DFT results

With DFT-HSE06, we obtain for WTa3Te8 (P-6m2, hexagonal) (P = 8 GPa) a calculated VBM–CBM gap of 0.00 eV. With evGW0@r2SCAN, we obtain for AlGeTe3 (P-31m) a calculated VBM–CBM gap of 1.72 eV. With DFT-HSE06, we obtain for Ag2HgGeS2Se2 (Fmm2) a calculated VBM–CBM gap of 0.86 eV. With DFT-HSE06, we obtain for In3AlNP3 (P3m1, trigonal) a calculated VBM–CBM gap of 0.00 eV. Calculations on SrWAs3 (C2/m, monoclinic) with DFT-HSE06 yield a calculated VBM–CBM gap of 0.00 eV. Calculations on La2Sc4As2S (Cm) (-2.4% biaxial strain in the (001) plane) with DFT-HSE06 yield a calculated VBM–CBM gap of 0.00 eV. Calculations on VNi7Ge2 (I4/mmm, tetragonal) with DFT-PBEsol yield a calculated VBM–CBM gap of 0.00 eV. Calculations on La5Si2O12 (C2/m, monoclinic) with HISS yield a calculated VBM–CBM gap of 0.00 eV. Calculations on Si5S6 (C2/m) (+0.8% uniaxial strain along [100]) with DFT-HSE06 yield a calculated VBM–CBM gap of 0.00 eV. Calculations on TiNiAl6 (C2) (-1.6% uniaxial strain along [100]) with HSEsol yield a calculated VBM–CBM gap of 0.00 eV. Calculations on Ru3Ir2Ni2 (R-3m, rhombohedral) (biaxially strained by +2% in the (10-10) plane) with DFT-HSE06 yield a calculated VBM–CBM gap of 0.00 eV. Calculations on AlBNAs (P3m1) with DFT-PBEsol yield a calculated VBM–CBM gap of 0.00 eV. With DFT-r2SCAN, we obtain for post-perovskite MgSiO3 (-3% biaxial (001) strain at constant perpendicular cell length) a calculated VBM–CBM gap of 6.81 eV. Experiment gives unstrained MgSiO3 (enstatite, Pbca) a band gap of 8.8 eV (300 K, normal-incidence specular reflectance). With DFT-r2SCAN, we obtain for AlBiS (Cmc21) (-2% biaxial strain in the (001) plane) a calculated VBM–CBM gap of 0.00 eV. With DFT-r2SCAN, we obtain for Ti3Pt4Bi4 (I-42m, tetragonal) (biaxially strained by +2% in the (100) plane) a calculated VBM–CBM gap of 0.41 eV. With DFT-PBEsol, we obtain for Sr2HFBr2 (P-4m2, tetragonal) (at the lattice parameters of Ba2HFBr2) a calculated VBM–CBM gap of 3.87 eV.